First-principles data

1. copper dialuminide (No. 140), C-F interstitial pair, θ phase, 96-atom host supercell, pair separation 3.85 Å, 1 common host neighbor, C coordinated by 5 Al and F by 2 Al: DFT-r2SCAN (remark: not checked against measurements; the interaction reaches far, so further shells and periodic images may matter) pair binding energy (positive when binding is favorable) 0.211 eV
2. clean TiN(100) surface, C atom (in C11H10Co2O5; bonded to O and Co; one of 4 alike) of the adsorbed product of the step CCTBA → CO* + C11H10Co2O5* (CCTBA dissociates at its Co-C bond), surface concentration Γ = 0.86 nm⁻²: PBEsol ΔSCF on r2SCAN+rVV10 geometries (remark: its lab check passed, but had no case like this; the product may have lower forms) C 1s core-level binding energy relative to EF (calibrated against one experimental peak) 286.08 eV